Simulation summary

formula, space group, method, Poisson's ratio (Hill), longitudinal acoustic velocity (polycrystalline average) [km s⁻¹], transverse sound velocity vt of the polycrystalline aggregate [km s⁻¹], Debye temperature derived from elastic moduli [K]
cubic Cu3S2Cl2, "I213, No. 199", MACE-MPA-0 (machine-learned potential), 0.380, 4.073, 1.790, 217.5